First-principles data

Calculations on Na2CeInSe4 [P2/m] with r²SCAN+rVV10 yield a closest In–Se contact distance of 2.81 Å, a closest Ce–Se contact distance of 2.93 Å and a closest Na–Se contact distance of 2.95 Å. Calculations on Pd4Cu [I4/mmm, #139] with DFT-r2SCAN yield a magnetization M of 0.21 μB/atom. Calculations on MnGeAsO [P4/nmm, #129] with DFT-HSE06 yield a calculated band gap of 0.00 eV. With DFT-r2SCAN, we obtain for VSn [I4/mmm, #139] (remark: metallic, and in good metals electrons carry most of the heat) an electronic thermal conductivity from the Wiedemann–Franz law at 300 K of 13 W/m-K, a Pugh's ratio B/G of 1.46, a speed of longitudinal sound waves of 4.82 km s⁻¹, a transverse speed of sound of 2.88 km s⁻¹, a Debye-averaged speed of sound of 3.19 km s⁻¹, a Debye temperature θD of 352 K and a glass limit of κ_lat of 0.81 W/m-K.